{"formula": "the reaction Ni(CH2CHCH2)2* → Ni(CH2CHCH2)(CH2CHCH)* + H* on Al/Ni-terminated NiAl(110) precovered with 2.1 CH3CH(CH2)CH3 per nm²", "case": "0.94 nm² cell", "xc": "RPBE//rev-vdW-DF2", "transition-state energy relative to the gas-phase reactant [eV]": 1.68, "ETS(covered) − ETS(clean), both relative to the gas phase [eV]": 0.37}
{"formula": "reaction Mo((CH3)3CN)2(N(CH3)2)2* → Mo((CH3)3CN)2(CH3NCH2)(N(CH3)2)* + H* on Mo(321) precovered with 1.8 (CH3)3CN per nm²", "case": "1.67 nm² cell", "xc": "optB88-vdW//rev-vdW-DF2", "remark": "the same calculation in rev-vdW-DF2 missed its lab check on clean surfaces' barriers", "transition-state energy relative to the gas-phase reactant [eV]": -3.13}
{"formula": "reaction Ru(C2H5)Cp(CO)2* → Ru(CH3CH)Cp(CO)2* + H* on Ru(10-15) precovered with 11.8 H per nm²", "case": "1.69 nm² cell", "xc": "RPBE//rev-vdW-DF2", "remark": "the top lies below the separated reactants or products", "transition-state energy relative to the gas-phase reactant [eV]": 0.62}
{"formula": "dissociation of adsorbed (CH3)2NNH2 into adsorbed N(CH3)2 and adsorbed NH2 on Ir(111) bearing 3.1 acetylacetonate ligands per nm²", "case": "1.61 nm² cell, acac: acetylacetonate", "xc": "r2SCAN+rVV10//rev-vdW-DF2", "remark": "the same calculation in rev-vdW-DF2 missed its lab check on clean surfaces' barriers; the layer has a lower arrangement that the search missed; the layer rearranges into a higher form than its reference, and a lower one may exist; the search may have missed a lower arrangement of the layer; any barrier to entering the layer is left out", "transition-state energy relative to the gas-phase reactant [eV]": -0.52}